Simulation summary

4H-CSi, Si-site Er, 4H polytype, quasi-cubic (k) Si site, charge +1, 2 unpaired electrons, no free-carrier scattering, 1e20 defects/cm³, averaged over directions / PBEsol (partly with r²SCAN force constants) + T-matrix and Boltzmann transport (remark: the same calculation in r2SCAN missed its lab check on dopants that give free carriers; the defect's scattering is probably a little low; leaves out scattering by the defect's spin or reorientation; rough, as its electronic state depends on the k-points; sensitive to a small gap between the defect's levels) / relative decrease in lattice thermal conductivity κ_L at 300 K: 73 % / thermal resistivity increment ΔW (300 K): 6.2 m K/kW
rock-salt MgO, Mg-site Re, charge -1, no free-carrier scattering, 1e20 defects/cm³ / r²SCAN + T-matrix and Boltzmann transport (remark: this method missed its lab check on dopants that give free carriers; the defect's scattering is probably a little low) / relative decrease in lattice thermal conductivity κ_L at 300 K: 40 % / thermal resistivity increment ΔW (300 K): 12 m K/kW
AlSb in No. 216, O in an interstitial position, neutral, 1e20 defects/cm³ / PBEsol (partly with r²SCAN force constants) + T-matrix and Boltzmann transport (remark: the same calculation in r2SCAN missed its lab check; from a small supercell, whose images affect the defect strongly; rough, as an atom is too loosely held to be harmonic) / relative decrease in lattice thermal conductivity κ_L at 300 K: 45 % / thermal resistivity increment ΔW (300 K): 20 m K/kW
zinc-blende SeZn, Zn-site Ge, neutral, 1e20 defects/cm³ / HSE06 (partly with r²SCAN force constants) + T-matrix and Boltzmann transport (remark: the same calculation in r2SCAN missed its lab check; from a small supercell, whose images affect the defect strongly) / relative decrease in lattice thermal conductivity κ_L at 300 K: 43 % / thermal resistivity increment ΔW (300 K): 43 m K/kW